Li3Fe3PdO8 (space group R-3m); PET-OMat-S (machine-learned potential); K0 100 GPa
GaAlP2 (space group P3m1); MACE-MPA-0+D3(BJ) (machine-learned potential); K0 93 GPa
Ta2WRu9 (space group P4/mmm); SevenNet-0 (machine-learned potential); K0 283 GPa
Fe2PtNi intermetallic (space group Cmmm); SevenNet-0 (machine-learned potential); K0 112 GPa
ordered W0.5Mo0.5Te2 (space group P-6m2); rVV10; K0 40 GPa
L12 ScPt3 (space group Pm-3m); AM05; K0 227 GPa
ZnTlAlO4 (zinc thallium aluminum oxide) (space group R3m); GGA-PBE; K0 148 GPa
GaGe (space group F-43m), on the lattice of SnGe; GGA-PBEsol; K0 16 GPa